{"compound": "Rh(C2H4)2(acac) adsorbate on Rh(111) in the presence of 5.1 pre-adsorbed C2H5 per nm²", "system": "1.57 nm² cell, acac: acetylacetonate", "method": "r2SCAN+rVV10//rev-vdW-DF2", "remark": "the same calculation in rev-vdW-DF2 missed its lab check on clean surfaces; the slab's lower magnetic state isn't used", "adsorption energy E_ads (negative = bound) [eV]": -0.79}
{"compound": "Al(acac)(CH3)2 adsorbate on the (111) facet of platinum", "system": "acac: acetylacetonate", "method": "RPBE//rev-vdW-DF2", "remark": "the same calculation in rev-vdW-DF2 missed its lab check; a bond is so stretched that an adsorbate may be little more than its pieces; some starts fell apart, so it may be short-lived", "adsorption energy E_ads (negative = bound) [eV]": 0.63, "formation energy ΔEf with respect to solid aluminum and gaseous CH4, H2O and H2 [eV]": 6.42}
{"compound": "SiH2Cl2 adsorbate on the NiSi(111) slab with mixed Ni–Si termination and a pre-existing Ni adlayer of 7.8 atoms/nm²", "system": "1.16 nm² surface supercell", "method": "r2SCAN+rVV10//rev-vdW-DF2", "remark": "the same calculation in rev-vdW-DF2 missed its lab check on clean surfaces; a pose with a barely broken bond is lower; an adsorbed state may be short-lived; it may split as it lands", "adsorption energy E_ads (negative = bound) [eV]": -2.22}
{"compound": "CoCp2 adsorbed on amorphous HfO2 with 6.7 F per nm²", "system": "not dissociated, surface concentration 0.84E14 cm-2", "method": "r2SCAN+rVV10", "remark": "not checked against measurements; one small patch, and a learned potential made the glass; the surface is metastable, as it has a lower form", "adsorption energy (negative if bound) [eV]": -1.20}
{"compound": "AlMe2(OiPr) adsorbed on bare β-Si3N4(0001)", "system": "not dissociated, surface concentration 0.67E14 cm-2", "method": "rev-vdW-DF2//r2SCAN+rVV10", "remark": "not checked against measurements; counts from the monomer, though the vapour can be largely dimers; the surface is metastable, as it has a lower form; at best metastable, as a reacted form is lower in r2SCAN+rVV10", "adsorption energy (negative if bound) [eV]": -4.87}
{"compound": "Co(CO)3(NO) on the Co/Si-terminated (100) surface of CoSi at an initial I coverage of 4.3 atoms nm⁻²", "system": "1.17 nm² surface supercell", "method": "rev-vdW-DF2", "remark": "this method missed its lab check on clean surfaces; the surface itself rearranges; an adsorbed state may be short-lived", "adsorption energy E_ads (negative = bound) [eV]": -1.73}
{"compound": "Sn(NMe2)4 adsorbed on bare bixbyite Y2O3(111)", "system": "coverage 0.52 per nm², intact", "method": "ωB97M-V//r2SCAN+rVV10", "remark": "not checked against measurements", "adsorption energy (negative if bound) [eV]": -2.95}
{"compound": "MoI4 on the Si-terminated tetragonal MoSi2(112) surface at an initial H coverage of 7.3 atoms/nm²", "system": "1.24 nm² surface supercell", "method": "r2SCAN+rVV10//rev-vdW-DF2", "remark": "the same calculation in rev-vdW-DF2 missed its lab check on clean surfaces; the surface itself rearranges; the layer rearranges into a higher form than its reference, and a lower one may exist; it may split as it lands", "adsorption energy E_ads (negative = bound) [eV]": -2.04}
{"compound": "Ge(100)-(2×1) with one OH and one H on each dimer (OH all on the same side of the row) and adsorbed N2H4", "system": "not dissociated, surface concentration 0.78E14 cm-2", "method": "ωB97M-V//r2SCAN+rVV10", "remark": "not checked against measurements", "adsorption energy (negative if bound) [eV]": -0.79}
{"compound": "Mo((CH3)3CN)2(N(CH3)2)2 adsorbed on Mo(321) precovered with 9.0 NH per nm²", "system": "1.67 nm² surface supercell", "method": "optB88-vdW//rev-vdW-DF2", "remark": "the same calculation in rev-vdW-DF2 missed its lab check on clean surfaces; the layer rearranges into a higher form than its reference, and a lower one may exist; it may split as it lands; the search may have missed a lower arrangement of the layer", "adsorption energy E_ads (negative = bound) [eV]": -2.39}
{"compound": "O2 adsorbed on GaN(0001) with 3/4 ML Cl (three Cl per four top Ga atoms)", "system": "not dissociated, surface concentration 0.95E14 cm-2", "method": "ωB97M-V//r2SCAN+rVV10", "remark": "not checked against measurements; the slab has an unscreened polarization field", "adsorption energy (negative if bound) [eV]": -0.11}
{"compound": "SiH3(NMe2) adsorbed on bare Si(111), with adatoms and rest atoms (2×2)", "system": "not dissociated, surface concentration 0.65E14 cm-2", "method": "HSE06-D3//r2SCAN+rVV10", "remark": "the same calculation in r2SCAN+rVV10 missed its lab check; at best metastable, as a reacted form is lower in r2SCAN+rVV10", "adsorption energy (negative if bound) [eV]": -1.43}
{"compound": "CH3CH(CH3)OH adsorbed on Ru(0001) precovered with 3.1 Me-amd per nm²", "system": "1.59 nm² cell, Me-amd: N,N'-dimethylacetamidinate", "method": "r2SCAN+rVV10//rev-vdW-DF2", "remark": "the same calculation in rev-vdW-DF2 missed its lab check on clean surfaces", "adsorption energy E_ads (negative = bound) [eV]": -0.47}
{"compound": "SiH2I2 on the Si-terminated tetragonal WSi2(112) surface at an initial I coverage of 5.6 atoms/nm²", "system": "1.24 nm² surface supercell", "method": "rev-vdW-DF2", "remark": "this method missed its lab check on clean surfaces; the surface itself rearranges; the layer has a lower arrangement that the search missed; may include a further rebuilding of the surface", "adsorption energy E_ads (negative = bound) [eV]": -0.50, "coverage-induced change in adsorption energy from the clean surface (positive if weaker) [eV]": 0.13}
{"compound": "Cl adatom on F-precovered, Si-terminated Mo3Si(110) (17.7 F/nm²)", "system": "1.35 nm² surface supercell", "method": "optB88-vdW//rev-vdW-DF2", "remark": "the same calculation in rev-vdW-DF2 missed its lab check on clean surfaces; the surface itself rearranges; the layer rearranges into a higher form than its reference, and a lower one may exist", "adsorption energy E_ads (negative = bound) [eV]": -2.44, "coverage-induced change in adsorption energy from the clean surface (positive if weaker) [eV]": 0.87}
{"compound": "Al(iPr-amd)(CH3)2 adsorbed on Al/Cu-terminated η2-CuAl(001) (axes b < c < a)", "system": "iPr-amd: N,N'-diisopropylacetamidinate", "method": "optB88-vdW//rev-vdW-DF2", "remark": "the same calculation in rev-vdW-DF2 missed its lab check", "adsorption energy E_ads (negative = bound) [eV]": -1.50, "formation energy ΔEf with respect to solid aluminum and gaseous CH4, NH3 and H2 [eV]": 4.86}
{"compound": "I* on Al/Sc-terminated Al3Sc(111) bearing 6.0 I* per nm²", "system": "1.16 nm² surface supercell", "method": "RPBE//rev-vdW-DF2", "remark": "the same calculation in rev-vdW-DF2 missed its lab check on clean surfaces", "adsorption energy E_ads (negative = bound) [eV]": -1.38, "coverage-induced change in adsorption energy from the clean surface (positive if weaker) [eV]": 1.13}
{"compound": "Al(C2H5)F2 adsorbed on Al-terminated NiAl(100)", "method": "optB88-vdW//rev-vdW-DF2", "remark": "the same calculation in rev-vdW-DF2 missed its lab check", "adsorption energy E_ads (negative = bound) [eV]": -2.65, "formation energy ΔEf with respect to solid aluminum and gaseous CH4, HF and H2 [eV]": -4.20}
{"compound": "SiMe3(NMe2) adsorbed on bare tetragonal SrTiO3(001), SrO-ended", "system": "not dissociated, surface concentration 0.83E14 cm-2", "method": "r2SCAN+rVV10", "remark": "not checked against measurements; the real surface's reconstruction is left out", "adsorption energy (negative if bound) [eV]": -1.05}
{"compound": "Hf(NMe2)4 adsorbed on fluorinated rutile GeO2(110), with 5.6 terminal F and 5.6 bridging F per nm²", "system": "not dissociated, surface concentration 0.93E14 cm-2", "method": "RPBE-D3//r2SCAN+rVV10", "remark": "not checked against measurements; the gap nearly closes, so it's sensitive to the cell and method; a lower structure may have been missed; depends on the slab's thickness", "adsorption energy (negative if bound) [eV]": -1.82}
{"compound": "acetic acid adsorbed on chlorinated α-Al2O3(0001), with 5.1 terminal Cl and 5.1 bridging OH per nm²", "system": "not dissociated, surface concentration 0.73E14 cm-2", "method": "rev-vdW-DF2//r2SCAN+rVV10", "remark": "not checked against measurements", "adsorption energy (negative if bound) [eV]": -1.01}
{"compound": "RuCl2(CO)3 on Al/Ru-terminated RuAl(110)", "method": "r2SCAN+rVV10//rev-vdW-DF2", "remark": "the same calculation in rev-vdW-DF2 missed its lab check; the slab's lower magnetic state isn't used", "adsorption energy E_ads (negative = bound) [eV]": -5.56, "ΔE_form, energy zero set by solid Ru and CH4, H2O, HCl and H2 gases [eV]": 1.23}
{"compound": "Si2Cl6 adsorbed on Si-terminated IrSi(011) (axes b < a < c) precovered with 2.5 CH2CHCH2 per nm²", "system": "1.57 nm² cell", "method": "optB88-vdW//rev-vdW-DF2", "remark": "the same calculation in rev-vdW-DF2 missed its lab check on clean surfaces", "adsorption energy E_ads (negative = bound) [eV]": -0.72, "coverage-induced change in adsorption energy from the clean surface (positive if weaker) [eV]": 0.00}
{"compound": "O2 adsorbed on bare InAs(110)", "system": "coverage 0.64 per nm², intact", "method": "rev-vdW-DF2//r2SCAN+rVV10", "remark": "the same calculation in r2SCAN+rVV10 missed its lab check; a bond of the surface opens", "adsorption energy (negative if bound) [eV]": -1.07}